First-principles data

formula; space group; system; functional; result
manganese(II) telluride; P63/mmc; +2.4% biaxial strain parallel to (0001), zero out-of-plane strain; PBE; net magnetization 1.31 μ_B/atom
lithium manganese arsenate; I-4; uniaxial [001] strain of +0.8%; PBE; "maximum local spin moment 4.423 μB; E_strain 0.048 meV per atom; applied uniaxial stress (σ > 0 for tension) 0.191 GPa"